LAK on r2SCAN geometries run on amorphous InGaZnO4 of low density (5.24 g/cm³), Ga atom (bonded to 4 O at 1.83 to 1.88 Å), defect-free, quenched sample 5 (remark: such values missed their lab check; a learned potential made the glass) finished: quadrupole coupling C_Q of ⁷¹Ga = -21.6 MHz